DFT results

When the reaction Sn-O + H2O → Sn-OH + H-O of one molecule with one Sn-O bond in SnO2 with an amorphous structure (at a typical 2.04 Å bond making Sn–O–Sn angles of 109° and 133°, target Sn bonded to 7 O, leaving O to 3 Sn) is calculated with transition-state theory on r2SCAN+rVV10 (remark: not checked against measurements; a learned potential made the glass; other bonds change too; may be several orders of magnitude too high; the search is unsure in glasses with a metal; rough, as the saddle's unstable mode wasn't resolved; no tunnelling or back reaction), the base-10 logarithm of the per-bond reaction rate in s⁻¹ under equilibrium with the gas phase (p = 1 bar, T = 25 °C) is -34.9.
We ran transition-state theory on r2SCAN+rVV10 on the reaction Ge-Se + H2S → Ge-SH + H-Se of one molecule with one Ge-Se bond in GeSe2 with an amorphous structure (at one 2.39 Å bond picked as typical, with the attacked Ge bonded to 4 Se, and the leaving Se to 1 Se and 1 Ge at an angle of 102° to the bond) (remark: not checked against measurements; a learned potential made the glass; the highest of 3 saddles; includes a lasting rearrangement of the glass; no tunnelling or back reaction) and found that its base-10 logarithm of the per-bond reaction rate in s⁻¹ under equilibrium with the gas phase (p = 1 bar, T = 400 °C) is -5.9 and its base-10 logarithm of the per-bond reaction rate in s⁻¹ under equilibrium with the gas phase (p = 1 bar, T = 900 °C) is -1.2.
We ran transition-state theory on r2SCAN+rVV10 on the reaction Hf-O + CH3OH → Hf-OCH3 + H-O of one molecule with one Hf-O bond in amorphous HfSiO4 (at one 2.02 Å bond picked as typical, with the attacked Hf bonded to 6 O, and the leaving O to 3 Hf at angles of 113° and 147° to the bond) (remark: not checked against measurements; a learned potential made the glass; other bonds change too; may be several orders of magnitude too high; the search is unsure in glasses with a metal; the attacked bond doesn't fully break; no tunnelling or back reaction) and found that its base-10 logarithm of the per-bond reaction rate in s⁻¹ under equilibrium with the gas phase (p = 1 bar, T = 25 °C) is -11.9.
When the reaction P=O + HCl → P(Cl)-OH of one molecule with one P=O bond in BPSG with an atomic ratio B:P:Si = 3:2:14 (modeled as Si28B6P4O75) (representative site with d(P=O) = 1.45 Å, nearest-neighbour O at 1.45, 1.56, 1.56 and 1.58 Å from the attacked P, =O atom bound to 1 P) is calculated with transition-state theory on r2SCAN+rVV10 (remark: not checked against measurements; the glass is a bond-switching model; rough, as the saddle's unstable mode wasn't resolved; includes a lasting rearrangement of the glass; no tunnelling or back reaction), the base-10 logarithm of the per-bond reaction rate in s⁻¹ under equilibrium with the gas phase (p = 1 bar, T = 400 °C) is -1.6 and the base-10 logarithm of the per-bond reaction rate in s⁻¹ under equilibrium with the gas phase (p = 1 bar, T = 900 °C) is 1.4.